Calculations on HfGeZrTiO8 (P2) with PBE (remark: doubtful) yield a me* of 1.14 m₀. Calculations on a (11-20) slab of Y2C electride (3.6 Å thick film) with LDA (remark: doubtful: it includes the strain energy of another functional's geometry) yield a specific surface energy of 1.26 J/m2. With PBEsol, we obtain for the point defect Ag_Na× in Ag6LiNa (C2/m) (simulation box of 32 atoms) a mean density of states in a window of roughly ±0.4 eV centred on EF of 0.277 states/eV per atom. Calculations on a (100) slab of rutile GeO2 (P42/mnm) (8.9 Å thick film) with PBEsol yield an electron affinity (EA) of 6.21 eV. With MACE-MPA-0 (machine-learned potential), we obtain for the point defect V_O× (4-fold site) in Al2GaInO6 (R3) (relative to the pure elements, supercell of 40 atoms) a ΔEf of 5.09 eV. With PBE+D3(BJ), we obtain for a neutral Ta-on-Mo antisite in TaMoS4 (P-6m2) (24-atom cell) a mean density of states in a window of roughly ±0.4 eV centred on EF of 0.447 states/eV per atom. Calculations on the (100) surface of Te2Se (C2) (14.4 Å film) with PBEsol yield a mean NN distance of 2.656 angstrom, a slab thickness between the outermost nuclei of 12.81 angstrom and a shortest interatomic contact of 2.586 angstrom. With PBEsol, we obtain for HfGeSi2O8 (I-4m2) an average volume per atom of 10.1 Å³/atom. Calculations on a (11-20) slab of RbSbF6 (R-3) (7.7 Å thick film) with PBEsol yield a specific surface energy of 0.07 J/m2. Calculations on a (11-20) slab of BiIn (P63/mmc) (4.3 Å thick film) with r2SCAN (remark: doubtful: it includes the strain energy of another functional's geometry) yield a specific surface energy of 0.25 J/m2. With PBE, we obtain for In2FeS4 (I41/amd) a mean density of states in a window of roughly ±0.4 eV centred on EF of 0.373 states/eV per atom, a near-EF spin polarization of -96.84 % and a maximum site-projected spin moment of 3.258 μB. With PBE, we obtain for a 2D form of W4Te5Se3 (remark: doubtful: it includes the strain energy of another functional's geometry) an alloy formation energy referenced to the corresponding WTe2 and WSe2 sheets of -0.324 meV/atom.